Computed values

PBEsol predicts that the Pt3SSe3Te2 (010) surface in Cm (3.9 Å thick) has a mean distance to the nearest neighbour of 2.390 Å, a distance between the film's outermost nuclei of 6.135 Å and a shortest distance between two atoms of 2.271 Å.
r²SCAN predicts that the (11-20) surface of MgPtO3 in R3c (7.7 Å film) has a mean distance to the nearest neighbour of 1.981 Å, a distance between the film's outermost nuclei of 7.201 Å and a shortest distance between two atoms of 1.875 Å.
r²SCAN gives the (10-10) surface of Zr3CoNi2Al3 in P-62m (5.9 Å film) a mean distance to the nearest neighbour of 2.487 Å, a distance between the film's outermost nuclei of 4.456 Å and a shortest distance between two atoms of 2.351 Å.
r²SCAN gives the (100) surface of barium yttrium bismuth sulfide (Ba2Y2Bi2S) in I4/mmm (10.3 Å thick) a mean distance to the nearest neighbour of 2.963 Å, a distance between the film's outermost nuclei of 8.612 Å and a shortest distance between two atoms of 2.592 Å.